Ni3Hf(0001) surface in P6_3/mmc, slab thickness = 8.6 Å / RPBE (remark: doubtful: it includes the strain energy of another functional's geometry) / surface energy 2.1 J m⁻²
NiCo2Si6(100) surface in Immm, slab thickness = 5.7 Å / WC (remark: doubtful: it includes the strain energy of another functional's geometry) / surface energy 1.9 J m⁻²
NbTiSi4 in Amm2 / DFT-r2SCAN / formation enthalpy -0.5 eV atom⁻¹
Pt2GeSi in P2_1/c / PET-OMAD-S (machine-learned potential) / wavenumber of the lowest-lying optical phonon at the Brillouin zone centre (negative if imaginary) 11.47 1/cm